First-principles data

[DD-PBE0 on HSE06 geometries] cubic diamond (carbon), Al_C–C_i, charge 0, spin 1/2, about C1 symmetry, nucleus: C with 4 C at 1.49 to 1.55 Å, 2.24 Å from the atom with the most spin: isotropic ¹³C hyperfine coupling constant = 33.2 MHz, ¹³C anisotropic hyperfine parameter b (A∥ = a + 2b) = 3.91 MHz, atomic spin population (Voronoi partitioning) = 0.030 electrons
[PBEsol on HSE06 geometries] 4H-silicon carbide (P63mc, no. 186), Si_i defect, 4H polytype, charge +1, spin 1/2, about C1 symmetry, nucleus: C with 5 Si at 1.86 to 2.04 Å, 2.0 Å from the atom with the most spin (remark: this charge is never the stable one; probably depends on the cell's size; sensitive to the k-mesh; rough, as it's sensitive to the k-mesh): isotropic ¹³C hyperfine coupling constant = 63.1 MHz, ¹³C anisotropic hyperfine parameter b (A∥ = a + 2b) = -0.71 MHz